DFT results

When Cd6NiPtAu4 in I4/mmm is calculated with MS0 (remark: doubtful: it includes the strain energy of another functional's geometry), the energy of mixing from Cd3PtAu2 and Cd3NiAu2 in the P4/mmm structure is -4.643 meV/atom.